We ran learned potential, on a structure that it relaxed and DFT didn't on the (10-14) facet of rhombohedral BaAg4As2 [R-3m] (slab: large) and found that its MLIP adsorption energy of H2O at the MLIP-relaxed geometry, without DFT relaxation is -0.78 eV, its MLIP adsorption energy of NH3 at the MLIP-relaxed geometry, without DFT relaxation is -0.78 eV and its E_ads(H2O) − E_ads(NH3) (MLIP energies, MLIP-relaxed geometry, no DFT relaxation) is -0.008 eV.